At the PBEsol level, the band of the rock of SiH2 bonded to Cl and Ge (one mode per cell) at the reacting site before the step SiH2Cl* → SiH* + HCl(g) (at two bonded surface atoms (Ge-SiH2Cl and Ge-H)) on otherwise H-covered Si(110) (1.3 nm² cell) (remark: not checked against measurements; rough, from few k-points) shows an in-plane infrared intensity I$_{x}$ + I$_{y}$ per cell of 0.6 km/mol.
At the PBEsol level, the band of the Si-O stretch of OH bonded to Si (mixed with the motion of the slab's own bonds; one mode per cell) at the reacting site after the step O-H* + SiMe3Cl → O-SiMe2Cl* + CH4 on (101)-oriented alpha-cristobalite SiO$_{2}$ with 4.9 Q3 Si-OH surface sites per nm² (cell area 1.6 nm²) (remark: not checked against measurements; the product may have lower forms; rough, from few k-points) shows an in-plane infrared intensity I$_{x}$ + I$_{y}$ per cell of 72 km/mol.